Computed values

We ran harmonic transition-state theory on rev-vdW-DF2 on the reaction Ru(cymene)(chd)* + O* → Ru(cyclo[CH2CHCHCHCHCH])(cymene)* + OH* on Ru(0001) (chd: 1,3-cyclohexadiene, cymene: p-cymene) (remark: this method missed its lab check on barriers) and found that its log10 of the forward rate constant in site⁻¹ s⁻¹ at 200 °C and unit coverages is -6.1, its log10 of the forward rate constant in site⁻¹ s⁻¹ at 300 °C and unit coverages is -2.8, its log10 of the forward rate constant in site⁻¹ s⁻¹ at 400 °C and unit coverages is -0.4 and its log10 of the reverse rate coefficient in s⁻¹ per surface site at 300 °C, for unit coverages of the reacting species is -19.9.
When the reaction N2* → 2 N* on Si-terminated tetragonal MoSi2(112) precovered with 16.9 Si per nm² (1.24 nm² surface supercell) is calculated with harmonic transition-state theory on r2SCAN+rVV10//rev-vdW-DF2 (remark: the same calculation in rev-vdW-DF2 missed its lab check on clean surfaces' barriers; the surface itself rearranges; the layer rearranges into a lower form than its reference; the layer has a lower arrangement that the search missed; counts from the reactant's rearranged layer), the log10 of the forward rate coefficient in s⁻¹ at 200 °C is 3.5, the log10 of the forward rate coefficient in s⁻¹ at 300 °C is 4.5, the log10 of the forward rate coefficient in s⁻¹ at 400 °C is 5.1 and the log10 of the reverse rate coefficient in s⁻¹ per surface site at 300 °C, for unit coverages of the reacting species is -5.5.